First-principles data

Formula & Method & Remark & Activation barrier from the adsorbed reactant [eV] \\
\hline
the reaction PF2O* → PFO* + F* on Ru(0001) & r2SCAN+rVV10//rev-vdW-DF2 & the same calculation in rev-vdW-DF2 missed its lab check & 0.97 \\